First-principles data

At the r2SCAN level, the (10-1) ordered Ta<sub>0.5</sub>Nb<sub>0.5</sub>O<sub>2</sub> surface [Pc] (remark: may be polar) shows a surface energy γ of 1.39 J/m2.
At the r2SCAN level, the (101) SmGdCrNiSi<sub>4</sub> surface [Pmmn] shows a surface energy γ of 1.62 J/m2.
According to r2SCAN, the (211) Nb<sub>6</sub>BeSn surface [Pm-3] has a surface energy γ of 1.85 J/m2.
According to r2SCAN, the (10-12) Zr<sub>5</sub>Pt<sub>3</sub>C surface [P6<sub>3</sub>/mcm] has a surface energy γ of 1.94 J/m2.
According to r2SCAN+rVV10, the (001) surface of Na4MgWO6 [Fdd2] (remark: may be polar) has a surface energy γ of 1.28 J/m2.
According to r2SCAN, the (110) MnFeSn surface [Pnma] has a surface energy γ of 1.00 J/m2.
According to r2SCAN, the (210) KNa<sub>2</sub>P surface [Fm-3m] has a surface energy γ of 0.47 J/m2.
At the r2SCAN level, the (001) Mn<sub>2</sub>Co<sub>2</sub>Al<sub>3</sub> surface [I4/mmm] shows a surface energy γ of 1.83 J/m2.
According to r2SCAN, the (0001) BeWN<sub>2</sub> surface [R3m] (remark: may be polar) has a surface energy γ of 2.37 J/m2.
According to r2SCAN, the (011) Zr<sub>3</sub>Ta<sub>2</sub>Ga<sub>2</sub>Si surface [Cmcm] has a surface energy γ of 2.26 J/m2.
At the PBEsol level, the (100) V<sub>4</sub>BeC<sub>4</sub> surface [I4/m] shows a surface energy γ of 2.04 J/m2.
At the r2SCAN level, the (111) Mn<sub>2</sub>Pd<sub>2</sub>B surface [P4/mmm] shows a surface energy γ of 0.90 J/m2.
According to r2SCAN+U, the (110) MnO<sub>2</sub> surface [I4/m] has a surface energy γ of 0.96 J/m2.
According to r2SCAN, the (001) Sr<sub>2</sub>Mg<sub>3</sub>ZnP<sub>4</sub> surface [C2/m] has a surface energy γ of 0.73 J/m2.
According to r2SCAN+rVV10, the (110) PoTeSe surface [Pmn2<sub>1</sub>] has a surface energy γ of 0.55 J/m2.
At the r2SCAN level, the (001) surface of SrZrO3 [Imma] shows a surface energy γ of 1.39 J/m2.
At the r2SCAN+rVV10 level, the (010) SnSiSe<sub>3</sub> surface [Cc] shows a surface energy γ of 0.16 J/m2.
As measured, Si3N4 (phase not stated) has a mean surface energy of 1.8 J/m² (clean powder surface). According to r2SCAN, the (121) Si<sub>3</sub>N<sub>4</sub> surface [Pnma] has a surface energy γ of 2.06 J/m2.
According to r2SCAN+rVV10, the (1-10) AlSi<sub>5</sub>B<sub>23</sub> surface [P1] has a surface energy γ of 2.11 J/m2.
According to r2SCAN+U, the (100) Y<sub>3</sub>Fe<sub>5</sub>O<sub>12</sub> garnet surface has a surface energy γ of 1.34 J/m2.
According to r2SCAN, the (100) NaGaH<sub>4</sub> surface [Cmcm] has a surface energy γ of 0.11 J/m2.
According to r2SCAN+rVV10, the (101) K<sub>2</sub>BaSnTe<sub>4</sub> surface [I-42m] has a surface energy γ of 0.42 J/m2.
At the r2SCAN level, the (210) Na<sub>4</sub>Ba<sub>8</sub>IBr<sub>3</sub>O<sub>24</sub> surface [Pm-3m] shows a surface energy γ of 0.86 J/m2.
According to r2SCAN, the (0001) surface of BaBiPdNbO6 [R3] has a surface energy γ of 0.59 J/m2.